Calculated properties

Crystal & Case & Functional & Remark & Result \\
\hline
N2O adsorbed on Ir(111) precovered with 2.9 PF3 per nm² & 1.03 nm² cell & rev-vdW-DF2 & this method missed its lab check on clean surfaces & binding energy to the surface (negative if bound) -0.64 eV; E_ads − E_ads(clean surface), positive if weaker -0.07 eV \\
RuO4 on Si(111) whose top Si atoms each carry one Cl & molecular adsorption, coverage 0.87 nm⁻² & RPBE-D3//r2SCAN+rVV10 & not checked against measurements; at best metastable, as a reacted form is lower in r2SCAN+rVV10 & ΔE_ads (negative means binding) -0.26 eV \\
N2 adsorbed on Rh(111) precovered with 6.0 Cl per nm² & 1.01 nm² cell & r2SCAN+rVV10//rev-vdW-DF2 & the same calculation in rev-vdW-DF2 missed its lab check on clean surfaces; the slab's lower magnetic state isn't used & binding energy to the surface (negative if bound) -0.74 eV; E_ads − E_ads(clean surface), positive if weaker 0.01 eV \\
Al(CH3CH(CH2)CH3)3 adsorbed on Al-terminated RuAl(100) precovered with 1.2 dmbd per nm² & 1.61 nm² cell, dmbd: 2,3-dimethylbutadiene & RPBE//rev-vdW-DF2 & the same calculation in rev-vdW-DF2 missed its lab check on clean surfaces & binding energy to the surface (negative if bound) 0.74 eV \\
SiH2Cl2 over fluorinated m-ZrO2(001) (7.5 F_br per nm²) & molecular adsorption, coverage 0.93 nm⁻² & rev-vdW-DF2//r2SCAN+rVV10 & not checked against measurements; at best metastable, as a reacted form is lower in r2SCAN+rVV10 & ΔE_ads (negative means binding) -0.56 eV \\
InMe3 adsorbed on bare Ge(111), with adatoms and rest atoms (2×2) & molecular adsorption, coverage 0.60 nm⁻² & rev-vdW-DF2//r2SCAN+rVV10 & the same calculation in r2SCAN+rVV10 missed its lab check; at best metastable, as a reacted form is lower in r2SCAN+rVV10 & ΔE_ads (negative means binding) -0.76 eV \\
iPrOH adsorbed on GaN(0001), with OH on three in four of the top Ga atoms and H2O on the rest & molecular adsorption, coverage 0.95 nm⁻² & r2SCAN+rVV10 in VASP & not checked against measurements; the slab has an unscreened polarization field; the surface is metastable, as it has a lower form & ΔE_ads (negative means binding) -0.93 eV \\
SiH3(NiPr2) adsorbed on the hydroxylated bixbyite In2O3 (111) surface (3.4 bridging OH nm⁻²) & molecular adsorption, coverage 0.56 nm⁻² & ωB97M-V//r2SCAN+rVV10 & not checked against measurements; at best metastable, as a reacted form is lower in r2SCAN+rVV10; a bond of the surface opens & ΔE_ads (negative means binding) -0.99 eV \\
HCOOH adsorbed on the clean Ti(0001) surface & molecular adsorption, coverage 0.84 nm⁻² & vdW-DF2 & the same calculation in r2SCAN+rVV10 missed its lab check; at best metastable, as a reacted form is lower in r2SCAN+rVV10 & ΔE_ads (negative means binding) -2.56 eV \\
C2H4 on Al-terminated ZrAl3(110) with the ZrAl₃-type (D0₂₃) structure & - & rev-vdW-DF2 & this method missed its lab check & binding energy to the surface (negative if bound) -1.03 eV; ΔE_form (ref. CH4(g) and H2(g)) 1.32 eV \\
AlI3 adsorbed on Al/Cu-terminated η2-CuAl(001) (axes b < c < a) & - & rev-vdW-DF2 & this method missed its lab check & binding energy to the surface (negative if bound) -2.52 eV; formation energy referenced to solid Al and gas-phase HI and H2 -5.23 eV \\
SiMe3(NMe2) adsorbed on AlN(10-10), with one NH2 on each top Al and one H on each top N & molecular adsorption, coverage 1.08 nm⁻² & HSE06-D3//r2SCAN+rVV10 & not checked against measurements & ΔE_ads (negative means binding) -0.64 eV \\
SiF4 adsorption on fluorinated rutile-phase SnO2(110) (4.7 F_t and 4.7 F_br per nm²) & molecular adsorption, coverage 0.78 nm⁻² & rev-vdW-DF2//r2SCAN+rVV10 & not checked against measurements; depends on the slab's thickness & ΔE_ads (negative means binding) -0.24 eV \\
SiH3N(CH3)2 adsorbate on Si-terminated Mo3Si(110) bearing 14.8 F atoms nm⁻² & surface cell area 1.35 nm² & rev-vdW-DF2 & this method missed its lab check on clean surfaces; the surface itself rearranges; the layer rearranges into a lower form than its reference; an adsorbed state may be short-lived; it may split as it lands; may include a further rebuilding of the surface & binding energy to the surface (negative if bound) -0.61 eV \\
H2O adsorbed on Si-terminated IrSi(011) (axes b < a < c) precovered with 5.1 OH per nm² & surface cell area 1.57 nm² & r2SCAN+rVV10//rev-vdW-DF2 & the same calculation in rev-vdW-DF2 missed its lab check on clean surfaces & binding energy to the surface (negative if bound) -0.79 eV \\
otherwise bare InAs(110) slab with adsorbed methanol & molecular adsorption, coverage 0.64 nm⁻² & ωB97M-V//r2SCAN+rVV10 & the same calculation in r2SCAN+rVV10 missed its lab check & ΔE_ads (negative means binding) -0.93 eV \\